[an optimally tuned hybrid (PBE-based, with a spin-orbit correction)] Ba1 Cu1 S3 Sc1 (space group Cmcm): calculated E_g^dir − E_g (optimally tuned hybrid) = 0.24 eV
[a calculation of effective masses (r2SCAN on HSE06's structure, without spin-orbit coupling)] Ba2Ga6O11 (space group Pnnm): electron density-of-states effective mass = 0.34 mₑ, DOS effective mass m_d* for holes = 11.50 mₑ, ⟨m_h*⟩ = 14.50 mₑ, closest approach in energy of the next band to the lowest conduction band in the vicinity of the CBM = 0.27 eV, lightest principal electron mass = 0.33 mₑ, m*_e along the heaviest axis = 0.37 mₑ
[DFT-r2SCAN] Mn1 Th6 Tl2 (space group P-62m): ρ_calc = 11.73 g/cc, decomposition energy ΔE_d (compound minus competing phases) = 39 meV per atom, cohesive energy per atom = 4.86 eV atom⁻¹, electronic DOS g(E_F) = 0.94 per eV per atom
[r2SCAN+rVV10] (20-21) NiAs-type CoSb surface: E_vac − E_F = 4.67 eV
[the RPA on parting layers (on PBEsol's orbitals, with r2SCAN+rVV10's spacing and relaxation)] Ga2 Mg2 S5 (space group P-3m1): exfoliation energy in the random phase approximation = 13.0 meV/Å²
[RPA, on RPBE's structures] (31-1) C3 Mo2 Sc2 surface (space group C2/m): ΔE_ads of CO at the RPA level = -1.24 eV
[r2SCAN, against HSE06's band edges] HgCdSeS (space group R3m), interstitial H: E_f(H_i⁺, E_F = E_VBM) = 0.33 eV
[r2SCAN+D4] ZrNbTe4 (space group C2/m), (100) surface: E_vac − E_F = 4.80 eV